We ran RPBE//rev-vdW-DF2 on NH adsorbed on Al/Co-terminated CoAl(110) (remark: the same calculation in rev-vdW-DF2 missed its lab check) and found that its formation energy with NH3(g) and H2(g) as reference states is 0.03 eV.
We ran HISS on nitrogen substituting for oxygen in amorphous indium gallium oxide with In:Ga = 1:2 (oxygen position formerly bound to gallium (1.82 Å) and indium (2.10, 2.21 Å), electron chemical potential at the CBM, atomic references ½N2 and ½O2) (remark: a learned potential made the glass; not checked against measurements, and a related check on crystals missed; a single hole may be bound too weakly; one site in one model) and found that its formation energy in charge state 0 is 4.61 eV.
When fluorine substituting for oxygen in amorphous gallium zinc oxide with Ga:Zn = 5:1 (O site originally coordinated by three Ga at 1.87, 1.93 and 1.95 Å, Fermi level at the CBM, relative to ½F2 and ½O2) is calculated with hybrid DFT (HSE06) (remark: a learned potential made the glass; not checked against measurements; one site in one model; includes a lasting rearrangement of the glass), the formation energy in charge state +1 is -0.07 eV.
We ran RPBE//rev-vdW-DF2 on Al(N(CH3)2)(CH3) adsorbed on Mo(111) (remark: the same calculation in rev-vdW-DF2 missed its lab check) and found that its energy of formation from Al(s), CH4(g), NH3(g) and H2(g) is 0.90 eV.
We ran HSE06 (relaxed in HSE06) on N on O's site in amorphous In-Ga-Zn oxide (In:Ga:Zn = 1:1:4) (mean over sites, Fermi level at the conduction band minimum, against ½N2 and ½O2) (remark: a learned potential made the glass; not checked against measurements, and a related check on crystals missed) and found that its formation energy in charge state +1 is 5.57 eV, its formation energy in charge state 0 is 4.64 eV and its formation energy in charge state -1 is 3.92 eV.
We ran optB88-vdW//rev-vdW-DF2 on SiI2OC(CH3)(CHC(CH3)(O)) surface species on Si-terminated CoSi2(111) (remark: the same calculation in rev-vdW-DF2 missed its lab check) and found that its formation energy against CH4(g), H2O(g), SiH4(g), HI(g) and H2(g) is 1.19 eV.
When low-density a-InGaZnO4 (5.53 g/cm³) with interstitial Cl (at a site where it rests at charge -1 as a chloride ion, with Cl bonded to Zn at 2.30 Å, Zn at 2.51 Å, In at 2.77 Å, Fermi level at the conduction band minimum, against ½Cl2) is calculated with HISS (remark: a learned potential made the glass; not checked against measurements; one site in one model), the formation energy in charge state -1 is -0.96 eV.
We ran HSE06 (relaxed in HSE06) on interstitial O in amorphous In-Ga-Zn oxide (In:Ga:Zn = 3:2:1) (at a site where it rests at charge 0 as a peroxide ion, with O bonded to In at 2.13 Å, In at 2.27 Å, and O bonded to In at 2.23 Å, In at 2.25 Å, In at 2.34 Å, Fermi level at the conduction band minimum, against ½O2) (remark: a learned potential made the glass; not checked against measurements, and a related check on crystals missed; one site in one model) and found that its formation energy in charge state 0 is 1.13 eV, its formation energy in charge state -1 is 0.43 eV and its formation energy in charge state -2 is -0.93 eV.
We ran RPBE//rev-vdW-DF2 on Ru(C2H5)Cp adsorbed on Ru(0001) (remark: the same calculation in rev-vdW-DF2 missed its lab check) and found that its E_form (ref. Ru(s), CH4(g), H2(g)) is 8.52 eV.
We ran hybrid DFT (HSE06) on interstitial hydrogen in amorphous indium gallium zinc oxide (In:Ga:Zn = 2:1:1) (mean over 4 sites with 1 In around the site, Fermi level at the conduction band minimum, against ½H2) (remark: a learned potential made the glass; not checked against measurements) and found that its formation energy of the defect with charge -1 (non-hydride configurations excluded at charge -1) is 1.25 eV.
When CH2COH* on Rh(111) is calculated with optB88-vdW//rev-vdW-DF2 (remark: the same calculation in rev-vdW-DF2 missed its lab check), the ΔE_f (vs. CH4(g), H2O(g), H2(g)) is 1.90 eV.
When CN adsorbed on Si-terminated hexagonal MoSi2(10-11) is calculated with optB88-vdW//rev-vdW-DF2 (remark: the same calculation in rev-vdW-DF2 missed its lab check; the surface itself rearranges), the ΔE_f (vs. CH4(g), NH3(g), H2(g)) is 1.79 eV.
When CHCH2CH2C* on Ir(211) is calculated with r2SCAN+rVV10//rev-vdW-DF2 (remark: the same calculation in rev-vdW-DF2 missed its lab check), the formation energy with CH4(g) and H2(g) as reference states is 2.47 eV.
We ran RPBE//rev-vdW-DF2 on cyclo-CH(SiI2)CHCHCHCH adsorbed on the Ni/Si-terminated NiSi(111) surface (remark: the same calculation in rev-vdW-DF2 missed its lab check) and found that its formation energy referenced to gas-phase HI, SiH4, CH4 and H2 is 4.58 eV.
When interstitial H near the interface of a-SiO2 on a-InGaZnO4 (interface model 2) (z = 5.0 Å into a-InGaZnO4 (z = 0 at interface 1), nearest bonded atoms 1 O at q = +1 and 2 In at q = -1, ε_F = ε_VBM of a-InGaZnO4, μ set by molecular H2) is calculated with HISS (remark: one site in one model; not checked against measurements), the defect formation energy in charge state +1 is -3.49 eV and the defect formation energy in charge state -1 is 4.50 eV.
When interstitial fluorine in amorphous indium gallium zinc oxide (In:Ga:Zn = 1:4:1) (fluoride site at q = -1, bond lengths F–Ga 1.90 Å and F–Zn 2.01 Å, E_F at the CBM, referenced to ½F2) is calculated with HSE06 (relaxed in HSE06) (remark: a learned potential made the glass; not checked against measurements; one site in one model), the formation energy in charge state -1 is -3.30 eV.